Computed values

We ran r2SCAN meta-GGA on Al₈PNAs₂Bi₂Sb₂ (space group Pm, no. 6) and found that its density is 4.427 g/cm³, its mean distance to the nearest neighbour is 2.373 Å, its lattice constant a is 7.313 Å, its lattice constant b is 4.214 Å, its lattice constant c is 13.38 Å and its β of the conventional cell is 102.9 °.
When a neutral N interstitial in Hf6NbC7 (space group R-3m) (42-atom cell) is calculated with HSE06 hybrid DFT, the density of states within about 0.4 eV of the Fermi level is 0.184 states/eV per atom.